DFT results

- AsRuTe (space group No. 14), +1.8% shear strain between [100] and [010]: DFT-r2SCAN energy relative to the unstrained cell 2.107 meV/atom, shear stress 1.881 GPa
- Ag3CdIn2Pd3Pt3 (space group No. 35): HSEsol volume 16.2 Å³ per atom